{"formula": "α-Al2O3", "sg": "R-3c", "case": "C on O's site next to Zn on Al's site, charge -1, spin 1, about C1 symmetry, nucleus: O with 4 Al at 1.84 to 1.97 Å, 2.71 Å from the atom with the most spin", "xc": "PBEsol on HSE06 geometries", "¹⁷O isotropic hyperfine coupling constant [MHz]": -12.9, "¹⁷O anisotropic HFCC A_aniso (A∥ = A_iso + 2A_aniso) [MHz]": -3.47, "nuclear quadrupole coupling constant of ¹⁷O [MHz]": 2.01, "Voronoi spin population of the atom [electrons]": 0.046}
{"formula": "monoclinic HfO2", "sg": "P21/c", "case": "Te dopant on an O site (Te_{O}), charge +1, spin 1/2, on the O site with 3 Hf at a mean 2.08 Å, about C1 symmetry, nucleus: O with 4 Hf at 2.08 to 2.33 Å, 2.84 Å from the atom with the most spin", "xc": "HSE06", "remark": "this charge is never the stable one", "¹⁷O isotropic hyperfine coupling constant [MHz]": -9.62, "¹⁷O anisotropic HFCC A_aniso (A∥ = A_iso + 2A_aniso) [MHz]": -2.14, "nuclear quadrupole coupling constant of ¹⁷O [MHz]": -1.24, "quadrupolar asymmetry parameter η_Q": 0.43, "Voronoi spin population of the atom [electrons]": 0.016, "spin-up minus spin-down s occupation in the atom's PAW sphere [electrons]": 0.001}
{"formula": "MgO", "sg": "Fm-3m", "case": "Ti on Mg's site next to a vacancy of Mg, charge -2, spin 1, about C2v symmetry, nucleus: O with 5 Mg at 2.07 to 2.13 Å and 1 Ti at 2.21 Å, 2.21 Å from the atom with the most spin, mean of 2 alike", "xc": "DD-PBE0 on HSE06 geometries", "¹⁷O isotropic hyperfine coupling constant [MHz]": 1.10, "¹⁷O anisotropic HFCC A_aniso (A∥ = A_iso + 2A_aniso) [MHz]": -1.47, "nuclear quadrupole coupling constant of ¹⁷O [MHz]": -0.32, "Voronoi spin population of the atom [electrons]": 0.028}
{"formula": "monoclinic O2Zr", "sg": "P21/c", "case": "Hf dopant on a Zr site complexed with a Nb dopant on a Zr site (Hf_{Zr}–Nb_{Zr}), charge -1, spin 1, about C1 symmetry, nucleus: O with 3 Zr at 2.15 to 2.23 Å and 1 Nb at 2.28 Å, 2.28 Å from the atom with the most spin", "xc": "DD-PBE0 on HSE06 geometries", "¹⁷O isotropic hyperfine coupling constant [MHz]": 0.61, "¹⁷O anisotropic HFCC A_aniso (A∥ = A_iso + 2A_aniso) [MHz]": 1.47, "nuclear quadrupole coupling constant of ¹⁷O [MHz]": 0.43, "Voronoi spin population of the atom [electrons]": 0.046}